Computed values

At the RPBE ΔSCF on r2SCAN+rVV10 geometries level, a surface Ir atom (bonded to 9 Ir, and to C and Al of the adsorbate; 1.1 Å below the adsorbate-free surface's top heavy atom) beside reacted AlMe2Cl (split into CH3AlCl (on Ir and O) and CH3 (on O)) on Ir(111) with a quarter monolayer of O adsorbed at fcc hollows in a (2×2) pattern (surface coverage 0.98 nm⁻²) (remark: its lab check passed, but had no case like this; other products may be lower) shows an EB(Ir 4f7/2) (EF = 0, calibrated to one experimental line) of 60.45 eV and an Ir 4f7/2 CLS relative to the substrate component of -0.35 eV.